First-principles data

At the r2SCAN level, the (01-15) surface of CdInAsS (space group R3m) (remark: may be polar) shows a γ_surf of 0.72 J/m^2. According to r2SCAN, Ca2Si5N8 (space group No. 9) has a volume of 12.0 Å³/atom. At the rev-vdW-DF2 level, Ho2Hg (space group No. 139) shows a ρ of 11.07 g cm⁻³ and a N(EF) of 1.19 per eV per atom. According to r2SCAN, YMg9Ag3 (space group C2/m) has a r2SCAN electron-phonon resistivity at 300 K in the lowest-resistivity direction of 14.82 μΩ-cm.